First-principles data

When Bi5In2Ga3 (I-4m2) is calculated with GGA-PBEsol (remark: without LO-TO splitting), the highest Γ-point phonon frequency is 180 cm^-1.